Simulation summary

DFT (r2SCAN) gives tetragonal ordered BeSe0.75S0.25 in I4mm, No. 107 a directionally averaged hole effective mass (harmonic mean) of 0.504 m₀.

MVS predicts that tetragonal LuInN2 (lutetium indium nitride) in I41/amd, No. 141 has a directionally averaged hole effective mass (harmonic mean) of 0.475 m₀.

DFT (PBEsol) predicts that orthorhombic ordered Sc0.8In0.2N in Immm, No. 71 has a directionally averaged hole effective mass (harmonic mean) of 0.459 m₀, a modulus of rigidity (Hill average) of 141.8 GPa, a polycrystalline Young's modulus (Hill) of 345.9 GPa, an isotropic Poisson ratio (VRH) of 0.220 and a polycrystalline P-wave velocity of 8.649 km s⁻¹.

DFT (r2SCAN) predicts that RbK3Se2 in P-4m2 has a directionally averaged hole effective mass (harmonic mean) of 2.867 m₀.

AM05 gives orthorhombic Mg2ZrO4 (magnesium zirconium oxide) in Imma, No. 74 (remark: doubtful) a directionally averaged hole effective mass (harmonic mean) of 1.771 m₀.

SCAN+rVV10 gives monoclinic Hg3PClI2 in Pm, No. 6 a directionally averaged hole effective mass (harmonic mean) of 0.220 m₀.

DFT (PBEsol) predicts that SrMgSe2 in R-3m has a directionally averaged hole effective mass (harmonic mean) of 0.353 m₀, a modulus of rigidity (Hill average) of 30.36 GPa, a polycrystalline Young's modulus (Hill) of 76.67 GPa, a stiffness matrix element C11 of 89.92 GPa and a stiffness matrix element C12 of 35.12 GPa.

AM05 gives monoclinic SnGe2Te6 in C2/c, No. 15 a directionally averaged hole effective mass (harmonic mean) of 0.256 m₀.

mBEEF predicts that trigonal Ba2MgS3 (barium magnesium sulfide) in P-3m1, No. 164 has a directionally averaged hole effective mass (harmonic mean) of 0.666 m₀.

OFR2 gives BaHN in I4mm a directionally averaged hole effective mass (harmonic mean) of 0.756 m₀.

optB88-vdW gives rhombohedral BiSnSbTe4 in R3m, No. 160 a directionally averaged hole effective mass (harmonic mean) of 0.115 m₀.

DFT (PBEsol) predicts that tetragonal ordered BeS0.5Se0.5 in I-42d, No. 122 has a directionally averaged hole effective mass (harmonic mean) of 0.531 m₀, a modulus of rigidity (Hill average) of 59.56 GPa, a polycrystalline Young's modulus (Hill) of 145.7 GPa, a stiffness matrix element C11 of 144.3 GPa and a stiffness matrix element C12 of 58.88 GPa.

BEEF-vdW gives tetragonal AgAlSnTe4 (silver aluminum tin telluride) in I-4, No. 82 a directionally averaged hole effective mass (harmonic mean) of 0.230 m₀.

DFT (r2SCAN) gives Sr6As3P in Cm (remark: doubtful: it relaxed to a cell whose proportions differ from the given one's by over 8%) a directionally averaged hole effective mass (harmonic mean) of 0.530 m₀, a highest phonon frequency at q = 0 for the cell used in the calculation of 231.4 cm^-1 and an excess enthalpy over a mechanical mixture of P-3m1 Sr3P2 and P-3m1 Sr3As2 of 1.383 meV/atom.

r2SCAN+D3(BJ) predicts that hexagonal TeAsBr in P63mc, No. 186 has a directionally averaged hole effective mass (harmonic mean) of 0.657 m₀.

DFT (r2SCAN) predicts that AgAuIn2S4 in I-4 (remark: doubtful: the gap is so narrow that the bands may be inverted) has a directionally averaged hole effective mass (harmonic mean) of 0.152 m₀.

MS0 gives Ca2SiGeO6 in Fm-3m (remark: doubtful) a directionally averaged hole effective mass (harmonic mean) of 0.921 m₀.

rMS-RPBEl predicts that tetragonal MgAs2 (magnesium arsenide) in I4122, No. 98 has a directionally averaged hole effective mass (harmonic mean) of 0.333 m₀.

HSEsol gives monoclinic SrH4O2Br2 in C2/m, No. 12 (remark: doubtful) a directionally averaged hole effective mass (harmonic mean) of 2.119 m₀.

optB86b-vdW gives rhombohedral As2S2Te in R3m, No. 160 a directionally averaged hole effective mass (harmonic mean) of 0.430 m₀.

r2SCAN+rVV10 predicts that orthorhombic ScInZnSe3 (scandium indium zinc selenide) in Cmcm, No. 63 has a directionally averaged hole effective mass (harmonic mean) of 0.984 m₀.

DFT (PBEsol) predicts that rhombohedral CsLi2Sb (cesium lithium antimonide) in R-3m, No. 166 has a directionally averaged hole effective mass (harmonic mean) of 0.308 m₀, a modulus of rigidity (Hill average) of 12.29 GPa, a polycrystalline Young's modulus (Hill) of 29.83 GPa, a stiffness matrix element C11 of 56.44 GPa and a stiffness matrix element C12 of 8.64 GPa.

DFT (r2SCAN) gives tetragonal ordered Ga0.8Al0.2As in I-4m2, No. 119 a directionally averaged hole effective mass (harmonic mean) of 0.151 m₀.

DFT (PBEsol) predicts that Na4SrAs2 in R-3m has a directionally averaged hole effective mass (harmonic mean) of 0.557 m₀, a modulus of rigidity (Hill average) of 17.21 GPa, a polycrystalline Young's modulus (Hill) of 43.10 GPa, a stiffness matrix element C11 of 58.45 GPa and a stiffness matrix element C12 of 23.04 GPa.